Computed values

Crystal, Symmetry, Case, Method, Result
Li₂TlCl₃, "Immm, #71", -, r2SCAN0, calculated energy gap 5.74 eV
Cd2Hg5Te7, R3m, -, DFT-PBEsol, V/N 34.4 Å3/atom
ordered Mg₀.₄Cd₀.₆S, "R-3m, #166", +1% (10-10) biaxial strain, SCAN0, calculated energy gap 2.95 eV
ZrVRu₂, "P4/mmm, #123", -, DFT-PBEsol, V/N 15.0 Å3/atom
TaWInC, "P-6m2, #187", -, DFT (r2SCAN), "near-Fermi-level density of states (DOS, window half-width ≈ 0.2 eV) 0.425 states/eV per atom"
Cu₂InGaS₄, "I-4, #82", shear strain of +3.6% between the [001] and [110] directions, PET-OMat-S (machine-learned potential), E_strain 3.292 meV/atom; shear stress component 1.471 GPa
Pd2Ag3, C2/m, -, hybrid DFT (HSE06), "near-Fermi-level density of states (DOS, window half-width ≈ 0.2 eV) 0.216 states/eV per atom"
MgY2ZrN4, I-42m, on the lattice of MgIn2ZrN4, r2SCAN+D3(BJ)-ATM, total (electronic + ionic) dielectric constant 10.6
AgAuCuZn, "Pmmm, #47", -, DFT-PBEsol, density 12.30 g cm⁻³; mean nearest-neighbour (NN) spacing 2.699 Å; length of lattice vector a 3.591 Å; b-axis length 4.030 Å; lattice parameter c 4.047 Å; average distance from the Ag site to its 12 nearest neighbors 2.753 Å
Na2CaHfTe4, P2/m, -0.8% biaxial strain in the (001) plane, DFT (r2SCAN), calculated direct band gap 0.499 eV
InS, "Fmm2, #42", -, DFT (LDA), minimum optical phonon frequency ω_min at the Γ point (imaginary modes negative) 40.86 cm-1
Au2BrI, P-421m, +0.5% uniaxial strain along [110], DD-r2SCANH+SOC, calculated direct band gap 2.785 eV